With OFR2, we obtain for HfIrAu (No. 63) an enthalpy of formation of -0.66 eV/atom.

With HISS, we obtain for Ca4Ni4Cd (No. 12) (at the lattice parameters of Ca4Ni4Ga) a computed band-gap energy of 0.00 eV.

With TASK, we obtain for Sr2Ta2O7 (Cmc21) (+1.5% uniaxial strain along [010]) a computed lowest direct band-gap energy E_dir of 3.959 eV. When unstrained Sr2Ta2O7 (Cmcm) is measured, the band gap is 4.6 eV (powder).

Calculations on Ti8Ge (I4/mmm) with DFT-r2SCAN yield a volume of 16.8 A^3/atom.

With DFT (LDA), we obtain for CaAl2S4 (No. 97) (uniaxial [100] strain of +0.8%) (remark: doubtful) a harmonic mean of the directional hole effective masses of 1.091 m_0.

With DFT-HSE06, we obtain for SrInGaO4 (No. 74) a computed band-gap energy of 3.36 eV.

With DFT-r2SCAN, we obtain for HfNb2CrC4 (No. 12) a mean Nb-site bond distance (CN = 6) of 2.230 angstrom.

With GAM, we obtain for Ni5Cu (No. 187) (remark: doubtful: it includes the strain energy of another functional's geometry) an enthalpy of formation of 0.05 eV/atom.

With DFT-HSE06, we obtain for Zn4SiGe3O12 (Cm) a volume of 13.9 A^3/atom.

Calculations on La3MnAlS7 (No. 173) (FM state) with DFT-r2SCAN yield a volume of 23.1 A^3/atom.

With PET-OMat-S (machine-learned potential), we obtain for LaVGeN (No. 129) a compression modulus of 125 GPa.

With PET-OMAD-S (machine-learned potential), we obtain for In5N3As2 (I4/mmm) (at 12 GPa) (remark: doubtful: it relaxed to a cell whose proportions differ from the given one's by over 8%) a volume of 15.7 A^3/atom.

With DFT-HSE06, we obtain for ZrCd3 (No. 221) (remark: doubtful: it includes the strain energy of another functional's geometry) an enthalpy of formation of -0.10 eV/atom.

With DFT-r2SCAN, we obtain for HfTiAg (No. 123) an enthalpy of formation of -0.06 eV/atom.

With PBEsol+SOC, we obtain for ZrTiNbSb (No. 139) a DOS near EF (about ±0.2 eV) of 0.721 states/eV per atom.

With DFT-HSE06, we obtain for ordered AgAlSTe0.5Se0.5 (No. 1) (58% unlike-species pairs, P1 ordering) a computed band-gap energy of 1.19 eV.

With DFT-PBEsol, we obtain for ScRuAl5 (No. 123) an enthalpy of formation of -0.52 eV/atom.

With PET-OMAD-S (machine-learned potential), we obtain for Cu4CdAl (No. 12) a volume of 13.2 A^3/atom.

Calculations on ordered CsTa0.75Nb0.25O3 (No. 229) with DFT-HSE06 yield a computed band-gap energy of 2.89 eV.

With GFN1-xTB (tight binding), we obtain for Ti3HfCN3 (P4/mmm) (+4.5% uniaxial strain along [110], other dimensions held) a strain energy of 23.80 meV/atom and a uniaxial normal stress (compression negative) of 15.16 GPa.

Calculations on ordered CaCuCrTe0.5S2.5 (No. 6) with mBJ yield a highest spin moment of any atom of 2.803 μ_B.

Calculations on CaInI3 (No. 160) with DFT-HSE06 yield an enthalpy of formation of -1.31 eV/atom.

With rev-vdW-DF2, we obtain for WPt2SSe5 (No. 156) a DOS near EF (about ±0.2 eV) of 0.169 states/eV per atom.

With SevenNet-l3i5 (machine-learned potential), we obtain for Co2Cu2Ni3 (Cm) a modulus of rigidity (Hill average) of 82.68 GPa, an E_VRH of 220.9 GPa, a Hill-averaged Poisson ratio of 0.336, a longitudinal sound velocity vl (polycrystalline) of 6.070 km s⁻¹, a shear sound speed (polycrystalline) of 3.018 km s⁻¹ and a Debye temperature ΘD from the average sound velocity of 453.3 K.

With DFT (LDA), we obtain for RbMnS2 (No. 119) (remark: not the ground state; doubtful) a volume of 20.7 A^3/atom.

Calculations on Ni8Al (No. 139) with DFT-r2SCAN yield a DOS near EF (about ±0.2 eV) of 0.937 states/eV per atom, a spin polarization near the Fermi level of -61.02 % and a highest spin moment of any atom of 0.543 μ_B.

With mBJ, we obtain for YGaO3 (No. 221) an average electron effective mass of 0.61 m_0.

With WC, we obtain for MnNiSi4 (No. 123) (remark: doubtful: it includes the strain energy of another functional's geometry) an enthalpy of formation of -0.33 eV/atom.

Calculations on RbRhS2 (R3m) with DFT-PBEsol yield a compression modulus of 71 GPa.

With HSE06+D3, we obtain for Ba2SOCl2 (No. 5) (at the lattice parameters of Ca2SOCl2) a computed lowest direct band-gap energy E_dir of 3.953 eV and a harmonic mean of the directional hole effective masses of 1.690 m_0.

With PET-OMAD-S (machine-learned potential), we obtain for Sn3InN (No. 221) a modulus of rigidity (Hill average) of 3.45 GPa, an E_VRH of 10.17 GPa, a C11 of 66.78 GPa, a C12 of 63.21 GPa, a C44 of 5.35 GPa and a Hill-averaged Poisson ratio of 0.474.

Calculations on antiperovskite Li3SeH with HSE12 yield a computed lowest direct band-gap energy E_dir of 5.431 eV.